compound  method  remark  result
elementary step MoO(OH)* + * → MoO* + OH* on Mo(321)  r²SCAN+rVV10//rev-vdW-DF2  the same calculation in rev-vdW-DF2 missed its lab check  activation barrier from the adsorbed reactant 0.59 eV
CH3C(C)CHC(CH3)CHO(ads) → CH3C(C)CC(CH3)CHO(ads) + H(ads) on the Ru(10-11) surface  rev-vdW-DF2  this method missed its lab check  activation barrier from the adsorbed reactant 0.66 eV
dissociation of cyclo[C(CO)CHCHCHCH]* into cyclo[CCHCHCHCH]* and CO* on Rh(211)  RPBE//rev-vdW-DF2  -  activation barrier from the adsorbed reactant 0.76 eV; energy of the transition state relative to the gas-phase reactant -1.25 eV